First-principles data

LDA run on Pt4 Sn1 Zr1 [F-43m] finished: lowest q = 0 optical phonon frequency ν_opt (minus sign if imaginary) = -85.54 cm-1
r²SCAN run on KMgZnBO3Br2 [R3] finished: lowest q = 0 optical phonon frequency ν_opt (minus sign if imaginary) = 34.71 cm-1